First-principles data

HSE06 run on m-hafnium dioxide, (Mg_Hf + Cuᵢ) complex, charge +2, spin 1/2, about C1 symmetry, nucleus: Hf with 7 O at 2.03 to 2.26 Å, 2.12 Å from the atom with the most spin finished: net unpaired spin inside the atomic Voronoi polyhedron = -0.013 electrons, l = 0 projected spin population in the atom's PAW sphere = -0.001 electrons, atomic p spin population ρp (PAW sphere) = -0.001 electrons, d contribution to the site's PAW-sphere spin magnetisation = -0.014 electrons
PBEsol on HSE06 geometries run on 4H-carborundum, complex of antisite Si on the C sublattice and substitutional vanadium on the Si site, 4H polytype, charge -1, spin 1, on the quasi-cubic site of C and the quasi-cubic site of Si, about C3v symmetry, nucleus: Si with 3 Si at 2.17 to 2.18 Å and 1 V at 2.28 Å, part of the defect, 2.28 Å from the atom with the most spin finished: net unpaired spin inside the atomic Voronoi polyhedron = 0.021 electrons
r2SCAN on HSE06 geometries run on Si (elemental silicon), (Te_Si + Oᵢ) complex, charge +1, spin 1/2, about Cs symmetry, nucleus: Si with 3 Si at 2.32 to 2.35 Å and 1 Te at 2.68 Å, with the most spin, mean of 2 alike (remark: probably depends on the cell's size) finished: net unpaired spin inside the atomic Voronoi polyhedron = 0.124 electrons
HSE06 run on HfZrO₄ (hafnium zirconate) (Pc), (La_Hf + v_O) complex, polar orthorhombic phase, Hf and Zr in alternate (001) planes, charge -2, spin 1/2, on the O site with 2 Hf and 1 Zr at a mean 2.11 Å, about C1 symmetry, nucleus: Zr with 7 O at 2.04 to 2.33 Å, 6.19 Å from the atom with the most spin finished: net unpaired spin inside the atomic Voronoi polyhedron = 0.086 electrons, l = 0 projected spin population in the atom's PAW sphere = 0.006 electrons, atomic p spin population ρp (PAW sphere) = 0.001 electrons, d contribution to the site's PAW-sphere spin magnetisation = 0.053 electrons
PBEsol on HSE06 geometries run on A-lanthanum(III) oxide, (Hf_La + Oᵢ) complex, charge 0, spin 1/2, about Cs symmetry, nucleus: La with 8 O at 2.38 to 2.97 Å, 2.97 Å from the atom with the most spin, mean of 2 alike (remark: this charge is never the stable one) finished: net unpaired spin inside the atomic Voronoi polyhedron = -0.007 electrons